Simulation summary

## niobium sulfide (Nb3S2) (space group I4/mmm), (001) face
r²SCAN+rVV10 results
work function φ: 4.16 eV

## Fe-Ni-Zn compound Fe3Ni6Zn (space group P21/m), (201) face
r2SCAN meta-GGA results
work function φ: 4.31 eV

## Co3Ru4 (space group R-3m), (01-12) surface
r2SCAN meta-GGA results
work function φ: 4.68 eV

## zirconium beryllium silicide (Zr2BeSi) (space group P21/m), (10-1) face
r2SCAN meta-GGA results
work function φ: 3.06 eV

## Cu2SnTe2Se (space group Imm2), (010) surface
r²SCAN+rVV10 results
work function φ: 4.76 eV

## Nb-Rh-Pd compound Nb6RhPd (space group Pm-3), (211) face
r2SCAN meta-GGA results
work function φ: 3.93 eV

## cementite-type Pd3P, (111) face
r2SCAN meta-GGA results
work function φ: 4.75 eV

## Sc3PtGe3 (space group C2/m), (113) surface
r2SCAN meta-GGA results
work function φ: 4.24 eV

## Fe4Si (space group I4/m), (121) surface
r2SCAN meta-GGA results
work function φ: 4.77 eV

## L12 Pt3Ag (space group Pm-3m), (111) face
r²SCAN+rVV10 results
work function φ: 5.41 eV

## Rh-Cu compound RhCu2 (space group P-3m1), (01-11) face
r2SCAN meta-GGA results
work function φ: 4.92 eV

## BaAu (space group Pnma), (001) surface
r2SCAN meta-GGA results
work function φ: 2.27 eV

## Co-Al compound Co7Al3 (space group C2/m), (510) face
r2SCAN meta-GGA results
work function φ: 4.90 eV

## Pd-Pt compound Pd3Pt2 (space group I4/mmm), (107) face
DFT (PBEsol) results
work function φ: 5.39 eV

## D88 Zr5Si3, (11-22) face
DFT (PBEsol) results
work function φ: 3.70 eV

## Ti-Cu compound Ti2Cu3 (space group P4/nmm), (110) face
r2SCAN meta-GGA results
work function φ: 4.47 eV

## scandium nickel iridium boride (Sc2NiIr5B2) (space group P4/mbm), (110) face, no spin
r2SCAN meta-GGA results
work function φ: 4.50 eV

## zirconium manganese silicide (Zr3Mn4Si4) (space group Immm), (121) face
r2SCAN meta-GGA results
work function φ: 4.21 eV

## Bi2Te3-type In2Te3, (0001) face
r²SCAN+rVV10 results
work function φ: 5.54 eV

## Co2Al (space group P4/mmm), (103) surface
r2SCAN meta-GGA results
work function φ: 4.85 eV

## Tb-Mg-Ni compound TbMgNi (space group Cmcm), (111) face, no spin
r2SCAN meta-GGA results
work function φ: 3.54 eV

## niobium carbide (Nb2C) (space group P-3m1), (01-11) face
r2SCAN meta-GGA results
work function φ: 4.33 eV

## Y2ReAl3 (space group P63/mmc), (10-10) surface
r²SCAN+rVV10 results
work function φ: 3.20 eV

## Sr2CuSi3 (space group Fmmm), (012) surface
r2SCAN meta-GGA results
work function φ: 3.36 eV